Formula; Case; Functional; Remark; non-dissociative adsorption energy (negative if bound) [eV]
pristine W(110); "tricarbonyl(trimethylenemethane)ruthenium adsorbed on a full inhibitor layer of butanal (bound by butanal → C4H7O* + ½ H2; 4.0 per nm²), less one molecule per cell,, 1.48 nm² supercell"; rev-vdW-DF2//r2SCAN+rVV10; "not checked against measurements; it binds more strongly between the inhibitors"; -0.73
OH-terminated amorphous Al2O3 (7.2 OH nm⁻²); "MoF6 adsorbed on a full inhibitor layer of ethanol (bound by EtOH + OH* → C2H5O* + H2O; 5.4 per nm²), less one molecule per cell,, 1.11 nm² supercell"; rev-vdW-DF2//r2SCAN+rVV10; "not checked against measurements; one patch of a glass that a learned potential made; the slab has a lower form"; -0.71
OH-terminated amorphous SiO2 (4.1 OH nm⁻²); thiophene adsorbed, 1.45 nm² supercell; HSE06-D3(BJ)//r2SCAN+rVV10; "not checked against measurements; one patch of a glass that a learned potential made; the reference surface relaxed to a lower form; the slab has a lower form"; -0.81
OH-terminated amorphous HfO2 (6.7 OH nm⁻²); "H2 adsorbed on a full inhibitor layer of butanethiol (bound by BuSH + OH* → C4H9S* + H2O; 3.3 per nm²), 1.19 nm² supercell"; rev-vdW-DF2//r2SCAN+rVV10; "r2SCAN+rVV10 missed its lab check on layers' densities and losses; one patch of a glass that a learned potential made"; -0.03
N-MoOF3* on amorphous Si3N4 (4.3 NH2 nm⁻², 4.3 NH nm⁻²) formed from MoOF4 and N-H* by HF elimination; H2 adsorbed, 1.16 nm² supercell; r2SCAN+rVV10; "not checked against measurements; one patch of a glass that a learned potential made; the slab has a lower form"; -0.08
OH-terminated amorphous TiO2 (4.1 OH nm⁻²); "tetrakis(dimethylamido)titanium adsorbed on a full inhibitor layer of (dimethylamino)trimethylsilane (bound by SiMe3(NMe2) + H* → SiC3H9* + C2H7N; 3.4 per nm²), less one molecule per cell,, 1.46 nm² supercell"; rev-vdW-DF2//r2SCAN+rVV10; "not checked against measurements; one patch of a glass that a learned potential made"; -0.72
pristine Cu(111); "(cyclopentadienyl)tris(dimethylamido)hafnium adsorbed on a full inhibitor layer of 1-hexyne (bound by BuCCH → C6H9* + ½ H2; 6.1 per nm²), 1.48 nm² supercell"; r2SCAN+rVV10; not checked against measurements; -0.48
hydroxylated monoclinic ZrO2(-111) with 4.5 bridging OH nm⁻²; "tetrakis(dimethylamido)hafnium adsorbed on a full inhibitor layer of trimethoxy(propyl)silane (bound by Si(nPr)(OMe)3 + H* → SiC5H13O2* + CH4O; 2.3 per nm²), less one molecule per cell,, 1.33 nm² supercell"; ωB97M-V//r2SCAN+rVV10; not checked against measurements; -2.82